compound, space group, case, method, minimum optical phonon frequency ω_min at the Γ point (imaginary modes negative) [cm-1]
Hf1 O6 Sr2 Ti1, #99, -, SevenNet-l3i5 (machine-learned potential), -192.1
Ga1 In1 N2, #156, "ε_[11-20] = -1%, uniaxial", DFT (PBEsol), 104.4